DFT results

DFT-PBEsol gives monoclinic (P21/c) HfO2 with Si on 3.12% of the cation sites and Sn on 3.12% of the cation sites (stress-free, one quasi-random Hf30SiSnO64 cell) a ⟨ε^S⟩, static relative permittivity of 18.6, a minimum principal value of the static relative permittivity tensor at fixed strain of 15.7, a second-largest principal static permittivity at constant strain of 18.7 and a highest principal component of the static clamped-strain permittivity of 21.4.
DFT (LDA) predicts that sphalerite-structure Al₀.₆₇Sc₀.₃₃N:(Ca,Si) with 4.17 at.% Ca and 4.17 at.% Si relative to all cations (stress-free, one quasi-random Al28Sc16Si2Ca2N48 cell) (remark: not checked against measurements) has an a-axis length of 4.518 Å.